{"compound": "Cu (copper)", "space_group": "Fm-3m, #225", "system": "Ca dissolved", "method": "optB86b-vdW on r²SCAN geometries", "remark": "the same calculation in r2SCAN missed its lab check on differences between solutes", "equilibrium vacancy-mechanism diffusion activation energy Q, measured from its lowest-energy site [eV]": 1.31}
{"compound": "Os (osmium)", "space_group": "P63/mmc, #194", "system": "Ag dissolved", "method": "r²SCAN", "remark": "this method missed its lab check on differences between solutes", "equilibrium vacancy-mechanism diffusion activation energy Q, measured from its lowest-energy site [eV]": 5.88}
{"compound": "Hf (hafnium metal)", "space_group": "P63/mmc, #194", "system": "Fe dissolved", "method": "optB86b-vdW on r²SCAN geometries", "remark": "the same calculation in r2SCAN missed its lab check on differences between solutes", "equilibrium vacancy-mechanism diffusion activation energy Q, measured from its lowest-energy site [eV]": 2.93}
{"compound": "W", "space_group": "Im-3m", "system": "dissolved Ir", "method": "PBEsol on r²SCAN geometries", "remark": "the same calculation in r2SCAN missed its lab check on differences between solutes", "equilibrium vacancy-mechanism diffusion activation energy Q, measured from its lowest-energy site [eV]": 4.36}